Calculated properties

crystal; functional; result
P4/mbm Mo3B2(100) on P63/mmc NiSb(10-11); r2SCAN+rVV10; "W_sep 3.95 J/m2; smallest cross-interface atomic separation 1.98 Å; interfacial contact potential -0.62 eV"
6H-SiC(000-1) with a ScPd2Ga overlayer; r²SCAN; specific interfacial energy 1.40 J/m2